DFT results

According to r2SCAN, orthorhombic Sn2InPd3 in Cmcm has a volume of 20 Å³/atom.